Computed values

Within PBEsol, Pt3Bi2Se2 in I213 is found to have a total magnetic moment per atom of 0.00 μB per atom.